{"formula": "MgScCuP2", "sg": "P3m1, #156", "xc": "PET-MAD-S 1.6 (machine-learned potential)", "E_f [eV atom⁻¹]": -0.97}
{"formula": "SnZnO2", "sg": "P63mc", "xc": "r2SCAN", "computed energy gap [eV]": 0.74}
{"formula": "Mg2GeO4", "sg": "Imma", "case": "-1% uniaxial strain along [001]", "lab value": "Mg2GeO4 (spinel, Fd-3m): optical gap 5.1 eV (film, spectroscopic ellipsometry)", "xc": "HSE06", "computed direct gap Eg,dir [eV]": 4.974, "strain energy per atom [meV atom⁻¹]": 0.610, "σ (uniaxial, tension positive) [GPa]": -1.904}
{"formula": "Sn2HfSiO8", "sg": "C2/m, #12", "xc": "AM05", "me* [m₀]": 0.31}